Computed values

BEEF-vdW on rev-vdW-DF2 geometries run on pristine Ir(111), ordered monolayer of the phosphonic acid C6H2F5O3P (R-PO(OH)2 → RPO3H* + ½ H2, R = pentafluorophenyl), 3.14 molecules per square nanometre, with 2 in the computational cell (remark: not checked against measurements) finished: work function of the uncoated surface = 5.72 eV
rev-vdW-DF2 run on pristine Al(111), ordered monolayer of the phosphonic acid C6H6F9O3P (R-PO(OH)2 → RPO3H* + ½ H2, R = 1H,1H,2H,2H-perfluorohexyl), 3.63 molecules per square nanometre, with 1 in the computational cell (remark: not checked against measurements) finished: work function of the uncoated surface = 4.25 eV